DFT results

Compound, Space group, Case, Theory, Result, observed
orthorhombic Cu2MgSiSe2Te2, "Fmm2, no. 42", -, DFT-PBEsol, harmonic mean of the directional hole effective masses 0.261 m_e; G_VRH 22.14 GPa; VRH Young's modulus 59.05 GPa; Hill-averaged Poisson ratio 0.334; polycrystalline P-wave velocity 4.178 km s⁻¹, -
wurtzite CdS, P63mc, +2% uniaxial strain along [0001], DFT-HSE06, calculated minimum direct energy gap 2.140 eV, "unstrained CdS (wurtzite, P63mc): band gap 2.5 eV"
hexagonal TiN, "P-6m2, no. 187", -, DFT-r2SCAN, ΔHf -1.6 eV atom⁻¹, "TiN (cubic, Fm-3m): formation enthalpy -338 kJ/mol (298 K)"
orthorhombic YIn2AlN4, "Cmmm, no. 65", -, TASK, CBM effective mass 0.15 m_e, -
trigonal HgZn2Te3, "P3m1, no. 156", sheared by +1.2% between the [1-100] and [11-20] axes, DFT-PBEsol, strain energy per atom 0.289 meV/atom; τ_shear 0.257 GPa, -
rhombohedral W3Fe, "R-3m, no. 166", -, DFT-PBEsol, magnetic moment 0.0 μB per atom, -
tetragonal TaRh2Al3, "P4mm, no. 99", -, DFT-PBEsol, G_VRH 73.74 GPa; VRH Young's modulus 194.7 GPa; elastic stiffness constant C11 242.5 GPa; elastic stiffness constant C12 166.1 GPa; elastic stiffness constant C13 151.4 GPa; elastic stiffness constant C33 208.0 GPa, -
monoclinic ordered Ta0.5Nb1.5GaB, "Cm, no. 8", -, DFT-r2SCAN, mass density 8.544 g/cc; average nearest-neighbor distance ⟨dNN⟩ 2.379 Å; a-axis length 13.90 Å; cell length b 3.179 Å; lattice constant c 5.509 Å; cell angle beta (conventional cell) 97.62 deg, -